First-principles data

When amorphous Hf93Ti7 oxide is calculated with r²SCAN+rVV10 (remark: a learned potential made the glass), the harmonic phonon specific heat at 100 K is 0.118 J g⁻¹ K⁻¹, the harmonic phonon specific heat at 150 K is 0.175 J g⁻¹ K⁻¹, the harmonic phonon specific heat at 200 K is 0.221 J g⁻¹ K⁻¹, the harmonic phonon specific heat at 250 K is 0.255 J g⁻¹ K⁻¹, the harmonic phonon specific heat at 300 K is 0.280 J g⁻¹ K⁻¹ and the harmonic phonon specific heat at 400 K is 0.313 J g⁻¹ K⁻¹.
When melt-quenched amorphous Si–Al–O–N (21.9 at.% Si, 18.6 at.% Al, 35.1 at.% O and 24.4 at.% N) is calculated with r²SCAN+rVV10 (remark: a learned potential made the glass), the harmonic phonon specific heat at 100 K is 0.208 J g⁻¹ K⁻¹, the harmonic phonon specific heat at 150 K is 0.369 J g⁻¹ K⁻¹, the harmonic phonon specific heat at 200 K is 0.514 J g⁻¹ K⁻¹, the harmonic phonon specific heat at 250 K is 0.637 J g⁻¹ K⁻¹, the harmonic phonon specific heat at 300 K is 0.738 J g⁻¹ K⁻¹ and the harmonic phonon specific heat at 400 K is 0.887 J g⁻¹ K⁻¹.